WC predicts that KNaCd2Sb2 (space group P-3m1, #164) has a calculated band gap Eg of 0.0 eV.
HSE06 gives SnGeSi6 (space group I-4) (3 + 3 superlattice) a calculated band gap Eg of 1.0 eV.
PBEsol predicts that La4Pd4CuAg (space group Pmmm, #47) (1 + 1 superlattice) has a calculated band gap Eg of 0.0 eV.
PBEsol+DMFT gives Ni2TeSe3S3 (space group P-31m, #162) (2 + 2 superlattice) a calculated band gap Eg of 0.0 eV.
HISS predicts that NbVC2 (space group Pmmn, #59) (2 + 2 superlattice) has a calculated band gap Eg of 0.0 eV.
HSE06 gives Y2CuAgO4 (space group P-3m1, #164) (2 + 2 superlattice) a calculated band gap Eg of 3.3 eV.
HSE06 gives Pt4NiCu3 (space group P4/mmm, #123) a calculated band gap Eg of 0.0 eV.
HSE12 gives MgPtAl (space group P63/mmc, #194) a calculated band gap Eg of 0.0 eV.
optB86b-vdW gives TaAlSi (space group Pmn21) (2 + 2 superlattice) a calculated band gap Eg of 0.0 eV.
WC gives ZrTiGe (space group P4/nmm, #129) a calculated band gap Eg of 0.0 eV.
r2SCAN+rVV10 gives Co2CuAl2 (space group I4mm) a calculated band gap Eg of 0.0 eV.
SG4 gives Nb2NiRu (space group Pmma, #51) (4 + 4 superlattice) a calculated band gap Eg of 0.0 eV.